a-InGaZnO4 (cooling rate 270 K/ps), Ga atom (neighbours O at 1.86, 1.89, 1.89 and 1.92 Å; H at 1.80 Å; nearest metal Zn at 2.97 Å; 1.8 Å from the defect) at interstitial H (charge -1; as H on metal; nearest metals Ga at 1.8 Å, Zn at 1.8 Å, Zn at 2.0 Å, Ga at 2.7 Å and In at 3.5 Å) by HSE06 on r2SCAN geometries (remark: such values missed their lab check; a learned potential made the glass; usually not the lowest form at this charge) -> quadrupole coupling C_Q of ⁷¹Ga 8.0 MHz, field-gradient asymmetry η 0.46